Within DFT (PBEsol), In₄SiGeS₂Te₄ (Amm2) (remark: doubtful: a label or description may not fit the structure that was computed) is found to have an energy of mixing ΔE_mix (reference states: In₂GeSTe₂ and In₂SiSTe₂, both in space group I4mm) of -0.275 meV atom⁻¹.